DFT results

MGGAC predicts that PbGe4Si (P3m1, No. 156) has a density of states within about 0.2 eV of the Fermi level of 0.035 states/eV per atom.
WC gives AgCu2 (Immm, No. 71) a density of states within about 0.2 eV of the Fermi level of 0.268 states/eV per atom, a mean Fermi velocity of 10.91 10⁵ m/s, a Drude plasma energy (mean over directions) of 8.755 eV and a resistivity times mean free path, ρλ (mean over directions) of 7.568 10⁻¹⁶ Ω m².
HSE predicts that Ta2SiGe3 (P3m1, No. 156) has a density of states within about 0.2 eV of the Fermi level of 0.548 states/eV per atom.
rVV10 gives PbHgS2 (Amm2, No. 38) a density of states within about 0.2 eV of the Fermi level of 0.403 states/eV per atom and a mean Fermi velocity of 3.318 10⁵ m/s.
GGA-PBEsol predicts that CoPt3 (Pm-3m) (-3% biaxial strain in the (001) plane) has a density of states within about 0.2 eV of the Fermi level of 1.332 states/eV per atom, a mean Fermi velocity of 3.278 10⁵ m/s, a spin polarisation near the Fermi level of -39.61 %, a largest spin moment on one atom of 1.882 μB, an energy relative to the unstrained cell of 30.58 meV/atom and a mean in-plane stress, positive in tension of -12.44 GPa. As measured, unstrained CoPt3 (L1_2 ordered, Pm-3m) has an ordered moment of 1.64 μB (for Co, bulk, chemically ordered, polarized neutron scattering).
r2SCAN+D3(BJ)-ATM gives YZrCu2 (Fm-3m, No. 225) a density of states within about 0.2 eV of the Fermi level of 1.006 states/eV per atom, a mean Fermi velocity of 3.000 10⁵ m/s, a spin polarisation near the Fermi level of 43.67 % and a largest spin moment on one atom of 0.396 μB.
GGA-PBEsol gives Ge6SiC (P3m1) (+1.5% biaxial strain in the (0001) plane) a density of states within about 0.2 eV of the Fermi level of 0.100 states/eV per atom, an energy relative to the unstrained cell of 4.963 meV/atom and a mean in-plane stress, positive in tension of 2.622 GPa.
HSE gives MoNi (Pmma) a density of states within about 0.2 eV of the Fermi level of 0.641 states/eV per atom and a mean Fermi velocity of 4.075 10⁵ m/s.
r2SCAN+SOC gives In5NAs3Sb (R3m, No. 160) (external pressure of 1 GPa) a density of states within about 0.2 eV of the Fermi level of 0.073 states/eV per atom.
N12 gives TaSe2 (R-3m, No. 166) (-0.75% uniaxial deformation along [11-20]) a density of states within about 0.2 eV of the Fermi level of 0.548 states/eV per atom and a mean Fermi velocity of 4.918 10⁵ m/s.
r2SCAN+rVV10 gives Sr2Cu2CdO2Se2 (I4/mmm, No. 139) (with the lattice vectors of Sr2Cu2ZnO2Se2) a density of states within about 0.2 eV of the Fermi level of 0.017 states/eV per atom.
GGA-PBEsol gives MnFe2Pt (R-3m, No. 166) (remark: not the ground state) a density of states within about 0.2 eV of the Fermi level of 1.123 states/eV per atom, a mean Fermi velocity of 2.598 10⁵ m/s, a spin polarisation near the Fermi level of 9.13 %, a shear modulus (Hill average) of 71.38 GPa, a Young's modulus (Hill average) of 189.0 GPa and an elastic constant C11 of 334.9 GPa.